formula	space group	case	method	result
Bi2Hf2PdRu	I-42d	(010)-oriented surface, slab thickness = 4.5 Å	v2-sregTM	electron affinity 3.9 eV
Hf2Ir3Sc2	C2/m	-	LDA	mean density of states in a window of roughly ±0.4 eV centred on EF 0.415 states/eV per atom